Calculated properties

* Hf2Zr2Pb2C3 [P-3m1]: r2SCAN E_f -0.78 eV/atom
* Sc8Pt24B [P63mc]: r2SCAN E_f -1.07 eV/atom
* AcCu7W8O32 [C2]: r2SCAN+U E_f -1.88 eV/atom
* KTlIn6Ga4O16 [P2/m]: r2SCAN E_f -1.84 eV/atom
* Ca6C32F7 [R3]: r2SCAN E_f -0.96 eV/atom
* copper indium diselenide (CuInSe2) [Pbam]: r2SCAN+rVV10 E_f -0.52 eV/atom; vs experimental value: CuInSe2 (I-42d): formation enthalpy -200 kJ/mol
* (AsF5)15(COF4) [Cm]: rev-vdW-DF2 E_f -2.03 eV/atom
* BeO [R3m]: HSE06+D3 E_f -2.88 eV/atom; vs experimental value: BeO (P63mc): formation enthalpy -609.4 kJ/mol, or -3.158 eV/atom (298 K)
* CsThPd4Si2P2 [P4/mmm]: r2SCAN E_f -0.72 eV/atom
* YFeSi [Pnma]: r2SCAN E_f -0.52 eV/atom
* Pb2Mo3O8 [R3m]: r2SCAN E_f -1.86 eV/atom
* YAuS2 [R-3m]: r2SCAN E_f -1.50 eV/atom
* Lu4Zr3O12 [P-1]: r2SCAN E_f -3.82 eV/atom
* palladium silicide (Pd2Si) [I4/mmm]: r2SCAN E_f -0.62 eV/atom; vs experimental value: Pd2Si (P-62m): formation enthalpy -240.2 kJ/mol, or -0.8297 eV/atom
* LaZr2N4 [Pnma]: r2SCAN E_f -1.53 eV/atom
* InGa2AlO6 [Pna21]: r2SCAN+rVV10 E_f -2.33 eV/atom
* hafnium germanate (HfGeO4) [I41/amd]: r2SCAN E_f -2.81 eV/atom
* YFeGe2O7 [P21/c]: r2SCAN+U E_f -2.35 eV/atom
* MgB2C2 [Pbcm]: r2SCAN E_f -0.21 eV/atom
* Cd9Te7Se2 [P-4m2]: r2SCAN+rVV10 E_f -0.52 eV/atom
* CeMgSc4Nb6O24 [P-1]: r2SCAN E_f -3.27 eV/atom
* tetragonal LaC2 [I4/mmm]: r2SCAN+rVV10 E_f -0.33 eV/atom; vs experimental value: formation enthalpy -17 kcal/mol (298 K)
* niobium dioxide (NbO2) [P21/c]: r2SCAN E_f -2.78 eV/atom; vs experimental value: NbO2 (I41/a): formation enthalpy -796.6 kJ/mol (298 K)
* In3AlAs4 [I-42m]: HSE06 E_f -0.41 eV/atom